Simulation summary

HSE12s run on HfZrS4 in C2/m finished: calculated smallest direct gap = 1.865 eV
DFT (r2SCAN) run on LiInS2 in P-4m2 finished: hole effective mass m_h* harmonically averaged over directions = 0.644 m_0
PET-MAD-S 1.6+D3(BJ) (machine-learned potential) run on FrHgLiS2 in I-4m2 finished: lowest optical-branch frequency at the BZ center (negative for an imaginary mode) = 41.55 cm⁻¹
DFT (LDA) run on Cr2S3Se in P3m1 finished: lowest optical-branch frequency at the BZ center (negative for an imaginary mode) = 25.06 cm⁻¹